According to DFT-LDA, SiO2 (space group C2) ((001)-plane biaxial strain: -1%) has an energy difference ΔE with respect to the unstrained lattice of 1.038 meV atom⁻¹ and a mean in-plane normal stress in the tension-positive convention of -0.991 GPa.